According to DFT (PBE), CrNbS2O10 in P4 has a net moment of 0.19 μB/atom.

At the DFT (PBEsol) level, CrAu4 in I4/m (+0.5% uniaxial strain along [100]) shows a net moment of 0.76 μB/atom.

At the r2SCAN meta-GGA level, Ir2CoO6 in C2/c shows a net moment of 0.33 μB/atom.

At the rev-vdW-DF2 level, CrSe2 (chromium diselenide) in Fd-3m shows a net moment of 0.73 μB/atom.